Calculated properties

Task: estimate the transition-state theory on r2SCAN+rVV10 result for the reaction [C2H3O2]* + Hf(NMe2)4 → NMe2* + [C2H3O2]Hf(NMe2)3* (Hf(NMe2)4 = tetrakis(dimethylamido)hafnium) at a full inhibitor layer of acetic acid (bound by AcOH + OH* → C2H3O2* + H2O; 5.7 per nm²) on wz-CoO(0001) with 5.7 bridging OH nm⁻², as a model of the native oxide on cobalt (at a gas pressure of 10 Pa, in a 1.40 nm² simulation cell) (remark: not checked against measurements; an unconfirmed saddle; the product can fall back, so it assumes a further step that takes 1 s; with estimated vibrations).
Answer: log10 of the net rate per site in s⁻¹, ignoring competing reactions (150 °C) -20.1, log10 of the net rate per site in s⁻¹, ignoring competing reactions (250 °C) -19.8 and log10 of the net rate per site in s⁻¹, ignoring competing reactions (350 °C) -19.6

Task: estimate the scalar-relativistic r2SCAN result for the Na + Mg system (two neutral atoms in free space) (lowest-energy electronic solution found).
Answer: energy of the next electron configuration found above the lowest (1 Å apart) 0.33 eV, energy of the next electron configuration found above the lowest (1.1 Å apart) 0.26 eV, energy of the next electron configuration found above the lowest (1.2 Å apart) 0.23 eV, energy of the next electron configuration found above the lowest (1.3 Å apart) 0.20 eV, energy of the next electron configuration found above the lowest (1.4 Å apart) 0.18 eV and energy of the next electron configuration found above the lowest (1.5 Å apart) 0.14 eV

Task: estimate the transition-state theory on optB88-vdW//r2SCAN+rVV10 result for the reaction O-H* + GaMe3 → O-GaMe2* + CH4 (GaMe3 = trimethylgallium) at a full inhibitor layer of aniline (bound by aniline + OH* → C6H6N* + H2O; 4.5 per nm²) on amorphous Al2O3 with 7.2 OH per nm² (1.11 nm² cell, gas at 10 Pa) (remark: not checked against measurements; one patch of a glass that a learned potential made; the slab has a lower form; with estimated vibrations).
Answer: Arrhenius activation energy of the reaction from the adsorbed state (250 °C) 1.44 eV, log10 of the rate constant of the reaction from the adsorbed state in s⁻¹ (250 °C) -5.3, log10 of the reverse rate constant in s⁻¹ (250 °C) 2.0 and log10 of the reaction probability per collision (250 °C) -17.6

Q: What does ωB97M-V//ωB97X-D3(BJ) give for the gas-phase dissociation AlMe2(OPh)⁺ → AlMe2⁺ + OPh (remark: not checked against measurements)?
A: The dissociation energy at 0 K is 2.66 eV.

Task: estimate the r2SCAN with semicore states result for a Ga atom (bonded to 5 O at 1.85 to 2.26 Å) in amorphous InGaZnO4 of low density (5.53 g/cm³) (defect-free, quenched sample 8) (remark: such values missed their lab check; a learned potential made the glass).
Answer: quadrupole coupling C_Q of ⁷¹Ga 27.5 MHz

Q: What does ωB97M-V/C-PCM//B3LYP-D4 give for the aqueous cleavage of the In-O bond of In(OH)2(H2O)-OZn(OH)(H2O)2 (a cluster model of an oxide of In, Ga, Zn or Sn, such as IGZO or ITO) by OH⁻ (3 additional explicit water molecules, 1 M etchant, hydrolysis) (remark: this method missed its lab check; the change with temperature is unreliable; the metal has fewer neighbors than in many solids, so may react far more easily than its film; the metal may hold too few waters; ωB97M-V's barriers on metals are below measured ones; forms with a further bridge, which can be much lower, were left out)?
A: The log10 of the Eyring rate per bond in s⁻¹ (80 °C, 1 mol/L of etchant) is 6.3.

Task: estimate the transition-state theory on ωB97M-V//r2SCAN+rVV10 result for the reaction [C4H9O3P]H* + Ru(EtCp)2 → [C4H9O3P]Ru(EtCp)* + EtCpH (Ru(EtCp)2 = bis(ethylcyclopentadienyl)ruthenium) at a full inhibitor layer of butylphosphonic acid (bound by BuPO3H2 + OH* → PC4H10O3* + H2O; 3.3 per nm²), less one molecule per cell, on amorphous HfO2 with 6.7 OH per nm² (1.19 nm² cell, gas at 10 Pa) (remark: not checked against measurements; from a constrained structure, not a true saddle; one patch of a glass that a learned potential made; with estimated vibrations).
Answer: log10 of the net rate per site in s⁻¹, ignoring competing reactions (150 °C) -24.8, log10 of the net rate per site in s⁻¹, ignoring competing reactions (250 °C) -18.4 and log10 of the net rate per site in s⁻¹, ignoring competing reactions (350 °C) -15.7

Q: What does DFT (LDA) give for monoclinic P21/c ZrO2 with 18.8% cation-site Y doping and 4.69% of O sites vacant for charge compensation (fully relaxed, single Zr26Y6O61 SQS)?
A: The mean static permittivity (at fixed strain) is 18.4, the mean optical permittivity is 5.00, the lowest principal static permittivity (at fixed strain) is 16.4, the middle principal static permittivity (at fixed strain) is 18.8 and the highest principal static permittivity (at fixed strain) is 20.0.

Task: estimate the DFT-r2SCAN result for an O atom (neighbours Zn at 1.88 Å (which has 3 O), Zn at 1.95 Å (4 O), Zn at 1.99 Å (4 O), Zn at 2.00 Å (4 O); 3.8 Å from the defect) at an O vacancy holding one H (charge -1; as H on metal; the missing O was bonded to 3 In and 1 Zn; nearest metals In at 1.7 Å, Zn at 2.0 Å, Zn at 2.2 Å, Zn at 2.7 Å and Zn at 3.0 Å) in amorphous InZnO_x (In/Zn = 1/3) (remark: not checked against measurements; a learned potential made the glass; it may ionize in a larger cell; metals trap two of the electrons, and in HSE06 such forms are almost never as stable as charge +1; without the cell's charged background, about 0.2 eV higher per unit of positive charge; with the core hole its sign may differ).
Answer: initial-state O 1s binding-energy shift (relative to its element's mean in the defect-free film) 0.61 eV and initial-state O 1s binding-energy shift (relative to the same atom without the defect) 0.43 eV

Task: estimate the r2SCAN+rVV10 result for (Zn, Hf)-codoped w-AlN with Zn on 16.7% and Hf on 16.7% of cation sites ((0001) layer biaxially strained by -3%, one Al32Zn8Hf8N48 quasirandom cell, no configurational averaging).
Answer: mean Bader charge of Al 2.50 e, mean Bader charge of Zn 1.09 e, mean Bader charge of Hf 2.30 e and mean Bader charge of N -2.23 e

Q: What does DFT-r2SCAN give for an O vacancy (charge +1; the missing O was bonded to 1 In and 2 Ga; nearest metals In at 1.6 Å, Ga at 2.6 Å, Ga at 3.1 Å, Zn at 3.3 Å and Ga at 3.4 Å) in amorphous In-Ga-Zn-O (In:Ga:Zn = 1:4:1) (remark: not checked against measurements; a learned potential made the glass; this form is never the stable one in HSE06)?
A: The standard deviation of the whole ESR pattern from In, Ga and H hyperfine splittings is 694.8 mT, the standard deviation of the whole ESR pattern from In, Ga and H hyperfine splittings (without the nucleus that adds most) is 17.1 mT and the participation ratio of the spin (as a share of a cell of about 170 atoms) is 0.023.

Task: estimate the DFT-r2SCAN result for a sodium interstitial defect (Na(i)) in trigonal YOF (remark: this charge state isn't settled; may be far off, from a poor partition).
Answer: Bader charge of the Na atom (defect charge +1) 0.86 e and Bader charge of the Na atom (defect charge -1) 0.86 e

Task: estimate the DFT-r2SCAN result for the Σ3 (77-5)/(-1 -1 11)[1-10] asymmetric tilt grain boundary in fcc Ir.
Answer: shortest Ir-Ir distance 2.57 Å

Task: estimate the HISS result for Ga vacancy (V_Ga) near the heterojunction of pseudomorphic Al0.5Ga0.5N with GaN(0001) (6.0 Å inside Al0.5Ga0.5N, measured from interface 2 with the N-polar (000-1) face of GaN, bonded to 4 N) (remark: one site in one model; the defect moves or rebonds away from this site; includes a wider rearrangement of the stack; not converged with the cell's size; the same calculation in HSE06 missed its lab check).
Answer: effective correlation energy U (charge +3) 0.90 eV

Task: estimate the ωB97M-V//ωB97X-D3(BJ) result for gaseous GaH (name: gallium monohydride) (remark: not checked against measurements).
Answer: adiabatic ionization energy 8.45 eV and vertical electron affinity 0.03 eV

Q: What does transition-state theory on r2SCAN+rVV10 give for TaCl5 adsorbed on a full inhibitor layer of aniline (bound by aniline → C6H6N* + ½ H2; 2.6 per nm²) on bare Mo(110) (1.54 nm² cell) (remark: not checked against measurements; with estimated vibrations)?
A: The Arrhenius activation energy of molecular desorption (400 °C) is 0.96 eV, the log10 of the prefactor of molecular desorption in s⁻¹ (400 °C) is 17.6, the log10 of the rate constant of molecular desorption in s⁻¹ (250 °C) is 8.4, the log10 of the rate constant of molecular desorption in s⁻¹ (400 °C) is 10.5 and the log10 of the rate constant of molecular desorption in s⁻¹ (550 °C) is 11.8.